## bixbyite-structure Y2O3(111) after fluorination, 9.3 F·nm⁻², etch step *YF3 + *O + HF(g) + H2O(g) → *YF3-F + *O-H + H2O(g) (HF splitting its H-F bond over YF3 and O, with H2O as the proton's relay), periodic slab with a lateral area of 1.94 nm²
r2SCAN+rVV10 results
remark: the surface has many forms, and lower ones may exist
final-state length of the newly formed Y–F bond: 2.01 Å
final-state length of the newly formed O–H bond: 0.98 Å